When the (100) surface of MnFe6In3GaTiO18 in Pnn2 is calculated with r2SCAN+U, the surface energy is 1.17 J/m².

We ran r²SCAN on TiRh4Al3 (100) in P4/mmm and found that its surface energy is 1.84 J/m².

When LiCuFe3Se4 (110) in P-43m is calculated with r²SCAN (remark: may be polar), the surface energy is 0.41 J/m².

We ran r²SCAN on cubic BaCoO3 (210) (remark: perhaps lowered by a distortion) and found that its surface energy is 0.58 J/m².

We ran r²SCAN on VRh2 (031) in Immm and found that its surface energy is 1.76 J/m².

When LiHfNiAl (210) in F-43m (no spin) is calculated with r²SCAN, the surface energy is 2.05 J/m².

When Zn3Fe2SiS8 (001) in P-4 is calculated with r²SCAN, the surface energy is 0.58 J/m².

When Ta4Mn5CoAl2 (100) in C2/m is calculated with r²SCAN, the surface energy is 2.66 J/m².

We ran r²SCAN on FeTe2 (110) in Pa-3 and found that its surface energy is 0.44 J/m².

We ran r²SCAN on PrMn2Si2 (103) in I4/mmm and found that its surface energy is 1.22 J/m².

When the (11-26) surface of K4HgCdAsP in R3m is calculated with r²SCAN (remark: perhaps lowered by a distortion), the surface energy is 0.29 J/m².

We ran r²SCAN on MnCoGe4 (211) in I4/m and found that its surface energy is 0.88 J/m².